aqueous-phase scission of the germanium–silicon bond in GeH2(SiH3)-SiH3 (a molecular model for SiGe) by the OH⁻ ion, without additional explicit water molecules, etchant 1 mol L⁻¹, direct path (no adduct) by r2SCAN-D4/SMD//B3LYP-D4 (remark: this method missed its lab check; no saddle was found, so a constrained structure stands in for it; with so few waters the separated reactants lie too high, so the etchant seems too reactive) => free energy of TS1 (forming Ge-O, breaking Ge-Si) relative to isolated reactants at 25 °C 68.8 kJ/mol
N dangling bond (backed by three Ga) near the interface of Si3N4 on the polar faces of GaN, 1.0 Å into the GaN from interface 2, the N face, (000-1), of GaN against Si3N4, total charge 0, reaction: N• + H2 → N-H + H by r2SCAN+rVV10 (remark: one path at one site in one model; not checked against measurements) => reaction energy for infinitely separated reactants and products 0.50 eV
interstitial oxygen near the interface between amorphous Al2O3 and the underlying amorphous SiO2, at a depth of 0.1 Å in amorphous SiO2 from interface 2, bonded to 1 Al + 1 O for q = +1 and to 3 Al for q = -2 by HSE06 (remark: one site in one model; not converged with the cell's size; this method missed its lab check; includes rebonding) => charge transition level above the a-Al2O3 VBM for +1 → 0, at the fixed geometry of the initial charge state 3.92 eV, E_relax after vertical transition (+1 → 0) 2.44 eV, offset ΔQ of the potential energy minima in the configuration coordinate diagram, +1/0 7.7 amu^½ Å
the reaction Mo(CH2CHCH2)Cp(CO)2* + H* → Mo(CH2CHCH2)(CO)2* + CpH* on Mo(111) by harmonic transition-state theory on r2SCAN+rVV10//rev-vdW-DF2 (remark: the same calculation in rev-vdW-DF2 missed its lab check on barriers; the path may rise further; the barrier may be far too high, as the path may not begin at the reactant's lowest pose; only an estimate, as no saddle converged) => log10(k_f/s⁻¹) at 200 °C, per site at unit coverages -7.8, log10(k_f/s⁻¹) at 300 °C, per site at unit coverages -4.1, log10(k_f/s⁻¹) at 400 °C, per site at unit coverages -1.5, log10 of the reverse rate constant in s⁻¹ at 300 °C, per site at unit coverages -6.6
Mo-site-doped 2H-MoTe2 (P63/mmc) with an atomic ratio Sn/(Mo + Sn) of 4.17% (5.4×10²⁰ cm⁻³), layered bulk, neutral dopants in a periodic supercell, undoped r2SCAN+rVV10 lattice parameters, without SOC by r2SCAN on r2SCAN+rVV10 geometries (remark: not checked against measurements) => energy of the lowest minority-spin VBM-derived level relative to the undoped VBM -0.176 eV, spectral weight of the lowest-energy component of the split valence band maximum in the minority-spin channel 13 %, energy of the second-lowest minority-spin VBM-derived level relative to the undoped VBM -0.090 eV, spectral weight of the 2nd-lowest sublevel of the split VB edge for minority spin 72 %
ordered Hf0.5Zr0.5O2 in Pc, aluminum substituting for hafnium paired with tungsten substituting for hafnium (Al_Hf–W_Hf), polar orthorhombic phase, Hf and Zr in alternate (001) planes, charge -1, spin 1, about C1 symmetry, nucleus: Zr with 7 O at 2.02 to 2.34 Å, 3.41 Å from the atom with the most spin by HSE06 (remark: not checked against measurements) => ⁹¹Zr quadrupole coupling constant C_Q -28.8 MHz, electric field gradient asymmetry parameter 0.61
bilayer WSSe along the AbA BcB → AbA CaC sliding path (bottom layer S-W-Se, top layer Se-W-S, read upward), compressive normal stress of 2 GPa across the layers, letters run bottom to top, capital letters denote anions by LDA (remark: not checked against measurements) => lattice constant (fixed at the monolayer value) 3.191 Å, change in the electrostatic potential jump, upper minus lower vacuum 149.7 mV, reversible 2D polarisation P_⊥ (half the absolute change in perpendicular dipole moment per unit area) 0.663 pC/m, energy barrier to lateral sliding of the layers 30.05 meV per unit cell, area-normalized sliding barrier 3.408 meV/Å^2, τ_max for interlayer sliding 938 MPa
a-Ga-Zn-O (cation ratio Ga:Zn = 1:1), O atom (bonded to 2 Ga and 1 Zn; 3.99 Å from the defect) at interstitial H (charge -1; as a hydroxyl; nearest metals Ga at 2.5 Å, Zn at 2.6 Å, Zn at 2.8 Å, Zn at 2.8 Å and Ga at 3.1 Å) by r2SCAN (remark: such values missed their lab check; a learned potential made the glass; metals trap two of the electrons; includes a lasting rearrangement of the glass) => C_Q (e²qQ/h) of ¹⁷O 4.58 MHz, quadrupolar asymmetry parameter η_Q 0.33
N2H4* → NH2NH* + H* on Ir(211) precovered with 1.6 hfac nm⁻², 1.82 nm² cell, hfac: hexafluoroacetylacetonate by RPBE//rev-vdW-DF2 (remark: not checked against measurements) => reaction energy for separately adsorbed reactants and products -0.04 eV
Ru(OH) adsorbed on the Al/Ru-terminated RuAl(110) surface by r2SCAN+rVV10//rev-vdW-DF2 (remark: the same calculation in rev-vdW-DF2 missed its lab check; the slab's lower magnetic state isn't used) => E_f [reference phases: Ru(s), H2O(g), H2(g)] 0.68 eV
gas-phase silylation MgCp2 + SiH4 → Mg(SiH3)Cp + CpH by r2SCAN-D4//ωB97X-D3(BJ) (remark: not checked against measurements) => singlet TS enthalpy relative to isolated reactants (T = 298 K) 134.3 kJ/mol
a-HfO2 slab with a surface OH concentration of 6.7 per nm², reaction O-H* + HfCp(NMe2)3 → O-Hf(C5H5)(NMe2)2* + HNMe2 (first ligand exchange), 1.19 nm² supercell by rev-vdW-DF2//r2SCAN+rVV10 (remark: r2SCAN+rVV10 missed its lab check on barriers; no saddle was found; one patch of a glass that a learned potential made; the barrier from the intact adsorbed state is unknown) => overall ΔE‡ including the desorption step (greatest rise from any state to any that follows it) 0.53 eV
am-In2O3, O atom (bonded to 4 In at 2.15 to 2.32 Å), sample 7, generated by quenching, no defect introduced by r2SCAN (remark: such values missed their lab check; a learned potential made the glass) => C_Q (e²qQ/h) of ¹⁷O -1.59 MHz, quadrupolar asymmetry parameter η_Q 0.51
alpha-Al2O3 in R-3c, Hf on Al's site next to Hf on Al's site, charge -1, spin 1/2, about Ci symmetry, nucleus: Hf with 6 O at 2.07 to 2.21 Å, part of the defect and with the most spin, mean of 2 alike by DD-PBE0 on HSE06 geometries => N↑ − N↓ in the atom's Voronoi cell 0.315 electrons
RhSi in Pnma, free-standing 0.46 nm thick (010) film, 3 atomic layers, 300 K, current along [001] by PBEsol + non-self-consistent spin-orbit coupling on rescaled r2SCAN geometries (remark: not checked against measurements; functionals differ widely on its moments; run without spin, though it may be magnetic) => ballistic conductance per unit width at E − E_F = -0.2 eV 2.86 G₀/nm, ballistic conductance per unit width at E − E_F = -0.1 eV 2.61 G₀/nm, ballistic conductance per unit width at E − E_F = +0.1 eV 3.07 G₀/nm, ballistic conductance per unit width at E − E_F = +0.2 eV 2.91 G₀/nm
alpha-quartz germanium dioxide in P3121, aluminum substituting for germanium paired with silicon substituting for germanium (Al_Ge–Si_Ge), charge 0, spin 1/2, about C1 symmetry, nucleus: Ge with 4 O at 1.73 to 1.75 Å, 3.72 Å from the atom with the most spin by HSE06 (remark: HSE06, which gave the structure, may spread the hole too far; the isotropic part lacks core polarization) => ⁷³Ge A-tensor principal component with the smallest absolute value 0.60 MHz, germanium-73 hyperfine tensor eigenvalue with the middle absolute value 0.74 MHz, ⁷³Ge principal hyperfine coupling constant (largest in magnitude) 0.76 MHz
reaction NH* → H* + N* on Al/Ni-terminated NiAl(110) precovered with 7.5 Al(CH3) per nm², surface cell area 0.94 nm² by harmonic transition-state theory on RPBE//rev-vdW-DF2 (remark: an adsorbed state may be short-lived; the barrier may be too high, as the path starts above the reactants' lowest state; the surface itself rearranges; the layer rearranges into a higher form than its reference, and a lower one may exist) => 200 °C forward rate constant, log10(k/s⁻¹) -14.2, 300 °C forward rate constant, log10(k/s⁻¹) -9.4, 400 °C forward rate constant, log10(k/s⁻¹) -5.9
bare (110) facet of InP, band of the P-Si stretch of Si bonded to three C and P (one mode per cell) at the reacting site after the step SiMe3(NMe2) → SiMe3* + NMe2*, cell area 1.5 nm² by PBEsol (remark: the product may have lower forms) => mean bond distance of the stretching bonds 2.278 Å
gas-phase dissociative electron attachment e⁻ + Nb(O)HEt2 → NbHEt2⁻ (rearranged) + O by B2GP-PLYP-D3(BJ)//ωB97X-D3(BJ) (remark: not checked against measurements) => thermochemical threshold at 0 K 7.58 eV
LaAlO3 in non-crystalline form, reaction Al-O + H2 → Al-H + H-O of one molecule with one Al-O bond, representative Al–O bond of 1.76 Å, attacked Al 4-coordinated by O, leaving O bonded to 2 Al and 1 La at 113° and 125° to the bond, reactant complex with the molecule alongside by r2SCAN+rVV10 (remark: a learned potential made the glass; other bonds change too) => partial charge of the attacked aluminum from Bader analysis 2.46 e, net atomic charge of the leaving O from Bader analysis -1.61 e, Bader charge on the attacking H atom of the molecule -0.01 e, Bader charge of the transferred hydrogen -0.04 e
niobium (Nb), diffusion of niobium-site tantalum via niobium vacancies, path: the lowest for long-range travel by r2SCAN (remark: an unconfirmed saddle; the same calculation in PBEsol missed its lab check) => lowest principal component of the activation elastic dipole tensor, transition state minus the orientation average of the ground state (positive if the crystal expands) -7.6 eV, middle principal value of the elastic dipole difference between the transition state and the orientational average of the ground state, positive for expansion 2.9 eV, max. principal value of the migration dipole tensor, transition state minus orientational average of the ground state (> 0 for expansion) 2.9 eV
fluorinated (10-10)-oriented wurtzite ZnO, fluorine areal density 11.9×10¹⁴ cm⁻², ligand transfer F* + CH3COCl → Cl* + CH3COF, which hands Cl to a top Zn atom (originally bonded to 4 F and 1 O), 1.34 nm² surface cell by rev-vdW-DF2//r2SCAN+rVV10 (remark: r2SCAN+rVV10 missed its lab check on barriers; a higher saddle may lie on the way; a more strongly bound state lies off this path; the barrier may be largely the molecule's release from another site; the surface is metastable, as it has a lower form) => E_a,overall (largest rise from any state to a later one, incl. desorption) 0.48 eV
ScF3(100) surface at a six-coordinate site, reaction Sc(HCOO)2* + F* → Sc vacancy + ScF(HCOO)2(g) at a top Sc atom (originally bonded to 6 F), 1.62 nm² surface cell by ωB97M-V//r2SCAN+rVV10 (remark: not checked against measurements; includes a rearrangement of the surface; the vacancy's form may be peculiar to r2SCAN+rVV10) => ΔE_des of the etch product 5.12 eV
gas-phase dissociative ionization e⁻ + HfI(NMe2)3 → HfI(NMe2)2 + NMe2⁺ (rearranged) + 2 e⁻ by r2SCAN-D4//ωB97X-D3(BJ) (remark: not checked against measurements) => thermochemical threshold at 0 K 10.03 eV
a Ga dangling bond (backed by three N) near the interface of SiO2 on the polar faces of GaN, 0.7 Å into the GaN from interface 1, the Ga face, (0001), of GaN against SiO2, total charge 0, reaction: among the atoms of Ga-Cl + H2O, a step that breaks Ga-O, Ga-O and Ga-Cl and forms Ga-Cl, Ga-O and Ga-O by RPBE (remark: one path at one site in one model; not checked against measurements) => reaction energy (negative = exothermic) -0.28 eV
molybdenite (molybdenum disulfide) in P63/mmc, chlorine substituting for sulfur paired with nitrogen substituting for sulfur (Cl_S–N_S), 2H polytype, at the measured lattice, charge 0, C3v symmetry, atom: the defect's N, with 3 Mo as neighbours by r2SCAN => on-site force constant along the stiffest axis (all other atoms fixed) 16.9 eV/Å², on-site force constant along the intermediate principal axis (all other atoms fixed) 16.6 eV/Å², lowest eigenvalue of the single-atom Hessian (all other atoms frozen) 14.7 eV/Å²
monoclinic zirconia in P21/c, germanium substituting for zirconium paired with germanium substituting for zirconium (Ge_Zr–Ge_Zr), global-minimum configuration found for each charge state by r2SCAN (remark: the supercell may bias an open shell's anisotropy; not checked against measurements) => lowest principal value of the defect elastic dipole, q = +1, Fermi energy at the valence-band maximum (expansion positive) -27.3 eV, middle principal elastic dipole moment at charge +1, Fermi level at VBM (sign convention: positive expands the crystal) -12.9 eV, P_max(q = +1, E_F = E_VBM), largest eigenvalue of the elastic dipole tensor (positive = expansion) 4.1 eV
O vacancy near the interface of SiO2 on Si-strained Si0.5Ge0.5(001), 5.7 Å into the amorphous SiO2 from interface 1, total charge 0, reaction: Si-Si + HF → Si-F + H-Si by HSE06 (remark: one path at one site in one model; the reactants have a lower arrangement; not checked against measurements) => E_IS relative to neutral site + HF(g) 0.17 eV
GeSe2 in non-crystalline form, reaction Se-Se + H2S → Se-SH + H-Se of one molecule with one Se-Se bond, at one 2.34 Å bond picked for a low transition state, with the attacked Se bonded to 1 Se and 1 Ge, and the leaving Se to 1 Se and 1 Ge at an angle of 102° to the bond, with the molecule beside it, before it reacts by r2SCAN+rVV10 (remark: a learned potential made the glass) => d(Se_attacked–Se_leaving) 2.33 Å, separation between the Se under attack and the incoming molecule's S 3.22 Å, distance between the S of the molecule and the transferred H 1.34 Å, distance between the leaving Se and the transferred H 4.75 Å
acid-promoted Si-C bond cleavage of Si(OH)3-CF3 by H3O⁺ in aqueous solution, a cluster model for as-deposited and plasma-treated low-k dielectrics, 3 extra explicit H2O, [etchant] = 1 M, associative pathway by ωB97M-V/SMD//B3LYP-D4 (remark: this method missed its lab check; probably too high, as the hydronium must stay beside the bond) => ΔE_elec of the reactant complex vs. separated reactants -41.9 kJ/mol, electronic energy of the first transition structure (Si–O formation accompanied by H transfer) measured from the reactants at infinite separation 21.7 kJ/mol, relative electronic energy of the adduct intermediate (separated reactants set to zero) 2.5 kJ/mol, electronic energy of the second transition state (Si–C bond breaking with 2 hydrogen transfers) with respect to the isolated reactants 69.7 kJ/mol, electronic energy of the post-reaction complex with respect to the separated reactants -150.9 kJ/mol
SiCl4 adsorbed on Rh(100) by r2SCAN+rVV10//rev-vdW-DF2 (remark: the same calculation in rev-vdW-DF2 missed its lab check on binding energies) => free energy of adsorption with harmonic vibrational contributions at 200 °C and 10 Pa 0.31 eV, free energy of adsorption with harmonic vibrational contributions at 300 °C and 10 Pa 0.54 eV, free energy of adsorption with harmonic vibrational contributions at 400 °C and 10 Pa 0.77 eV
hydrogen-terminated germanium (111) with one hydrogen atom on every surface atom, band of the antisymmetric Mo-O stretch of O bonded to Mo (one mode per cell) at the reacting site after the step Ge-H* + MoO2Cl2 → Ge-MoO2Cl* + HCl, cell area 1.2 nm² by rev-vdW-DF2 (remark: not checked against measurements; the product may have lower forms) => per-cell infrared absorption intensity for light polarized normal to the surface 0.0 km/mol